Simulation summary

r2SCAN run on In at the Σ11 (332)[1-10] symmetric tilt grain boundary in fcc Cu, substituting on the most compressed Cu site, one solute atom per 1.20 nm² (remark: this method missed its lab check) finished: solute binding energy relative to a substitutional site in bulk Cu, negative if bound = 0.00 eV